compound; space group; method; result
Co2BeO4; Fd-3m; r2SCAN+U, harmonic; "r2SCAN+U frequency of the lowest zone-center optical mode (imaginary reported as negative) 263 cm^-1; ω_max(Γ) (r2SCAN+U, no LO-TO splitting) 719 cm^-1; lowest phonon frequency at cell-doubling wave vectors (r2SCAN+U, negative if imaginary) 162 cm^-1; frequency of the most unstable phonon mode from r²SCAN+U (negative, or 0 if all modes are stable) 0 cm^-1; maximum phonon frequency (r2SCAN+U) 799 cm^-1; average phonon frequency (r2SCAN+U) 509 cm^-1"
HgBi2Se4; C2/m; r2SCAN+rVV10; mean atomic volume 28.4 Å³ per atom
GaIn3Br4; Pmm2; r2SCAN+rVV10; "ρ 5.08 g/cm³; energy relative to the most stable decomposition products 40 meV atom⁻¹; cohesive energy 2.80 eV per atom"
MgNaAs; F-43m; HSE06; theoretical Eg 1.74 eV